crystal & symmetry & system & method & remark & result \\
\hline
WIr$_3$ (111) & Pm-3m, cubic & 6.7-Å-thick slab & r2SCAN & - & mean distance to the nearest neighbour 2.671 Å; distance between the film's outermost nuclei 4.340 Å; shortest distance between two atoms 2.660 Å \\
AuAg2In & I4/mmm & Ni substituting for Ag, 1 in 18 & HSE06 & - & substitution energy 0.4 eV \\
MgCu4Sn-type MgPrNi$_4$ & - & Vac$_{\mathrm{Mg}}^{×}$, calculated in a cell of 24 atoms & PBEsol & - & density of states within about 0.4 eV of the Fermi level 1.837 states/eV per atom; spin polarisation near the Fermi level 68.29 %; net spin moment of the cell 4.356 μB; largest spin moment on one atom 1.669 μB \\
KTl2TaSe4 & I-42m & neutral Se vacancy, 32-atom cell, from the pure elements & PET-OMAD-S (machine-learned potential) & - & formation energy 3.7 eV \\
TiSb$_2$P$_2$ & Amm2, orthorhombic & - & r2SCAN & - & volume 22 Å³/atom \\
In$_3$Al$_4$P$_2$As$_5$ & Cm, monoclinic & P$_{\mathrm{As}}^{×}$ (site 4 of 5), 42-atom supercell, referenced to the pure elements & r2SCAN+D4 & doubtful: it includes the strain energy of another functional's geometry & formation energy -0.1 eV \\
ordered ZnSe$_{0.125}$Te$_{0.875}$ & Pmm2, orthorhombic & - & r2SCAN & - & lattice constant a 4.287 Å; lattice constant b 8.578 Å; lattice constant c 12.09 Å; density 5.586 g/cm³; mean distance to the nearest neighbour 2.598 Å; mean distance from Zn to its 4 nearest neighbours 2.624 Å \\
Hf$_2$ZrS$_3$Se$_3$ & R3, rhombohedral & - & PET-OMat-S+D3(BJ) (machine-learned potential) & - & bulk modulus 41 GPa \\
Pt$_3$Cu$_2$Al$_2$ & R3m, rhombohedral & - & r2SCAN+SOC & - & density of states within about 0.4 eV of the Fermi level 0.431 states/eV per atom \\
VCr & Cmmm & - & HSE06 & - & calculated band gap 0.0 eV \\
B2 ScCo & - & Al$_{\mathrm{Co}}$, 1 of 16 replaced & PET-OMat-S (machine-learned potential) & - & substitution energy 0.1 eV \\
RuIrCo & I4mm, tetragonal & Vac$_{\mathrm{Co}}^{×}$, calculated in a cell of 27 atoms & PBEsol & - & density of states within about 0.4 eV of the Fermi level 1.241 states/eV per atom; spin polarisation near the Fermi level -3.39 %; largest spin moment on one atom 1.097 μB \\